Crystal  Symmetry  System  experiment  Theory  Result
tetragonal CoNiCu₂  P4mm  -  -  MS2  density of states within about 0.2 eV of the Fermi energy 0.574 states/eV per atom; ⟨v_F⟩ 4.127 10⁵ m/s; spin polarization near E_F -45.31 %; max. atomic spin moment m_s 1.749 Bohr magnetons
hcp Ni  P63/mmc  -  Ni (Fm-3m): shear modulus = 78 GPa (approximate value), Young's modulus = 214 GPa (cold drawn); Ni (fcc, Fm-3m): ordered moment = 0.6 μB (for Ni, 0 K, neutron diffraction)  DFT (PBE)  density of states within about 0.2 eV of the Fermi energy 2.079 states/eV per atom; spin polarization near E_F -83.31 %; shear modulus (VRH average) 77.65 GPa; Hill Young's modulus E_H 205.8 GPa; max. atomic spin moment m_s 0.623 Bohr magnetons; structural energy difference ΔE relative to the fcc phase 28.63 meV per atom
orthorhombic Nb₃Mo₃PtAl  Pmm2  -  -  DFT (PBE)  density of states within about 0.2 eV of the Fermi energy 1.150 states/eV per atom
monoclinic HfTiMo₂  P2/m  at 1.5 GPa  -  DFT (PBEsol)  density of states within about 0.2 eV of the Fermi energy 1.087 states/eV per atom